Y2PtAs2(10-10) surface (P63mc), 14.7 Å slab / GGA-PBEsol / electronic DOS in a window of about ±0.2 eV centered on the Fermi energy 0.435 states/eV per atom
Rh2NiZn3(10-10) surface (P-3m1), 3.6 Å slab / r²SCAN / electronic DOS in a window of about ±0.2 eV centered on the Fermi energy 1.184 states/eV per atom
ZrMo4, film with its surfaces parallel to the (100) planes, t_film ≈ 7 Å, surface ∥ parent {210}_cubic, outermost Mo → W / optPBE-vdW / electronic DOS in a window of about ±0.2 eV centered on the Fermi energy 0.900 states/eV per atom
CoIn8(10-10) surface (P-62m), 6.7 Å slab / HSE (remark: doubtful) / electronic DOS in a window of about ±0.2 eV centered on the Fermi energy 0.558 states/eV per atom
CaAu2Si2, film with its surfaces parallel to the (100) planes, thickness t ≈ 11 Å / LDA / electronic DOS in a window of about ±0.2 eV centered on the Fermi energy 0.423 states/eV per atom
LaGaAl3(100) surface (I4mm), 4.3 Å slab / r²SCAN (remark: doubtful) / electronic DOS in a window of about ±0.2 eV centered on the Fermi energy 0.619 states/eV per atom
PtZnIn(110) surface (F-43m), 4.3 Å slab / r2SCAN+SOC / electronic DOS in a window of about ±0.2 eV centered on the Fermi energy 0.337 states/eV per atom
cobalt digermanide (CoGe2), film with its surfaces parallel to the (100) planes, ≈7 Å thick, Co → Ni substitution at the outermost Co sites / HISS+SOC / electronic DOS in a window of about ±0.2 eV centered on the Fermi energy 0.335 states/eV per atom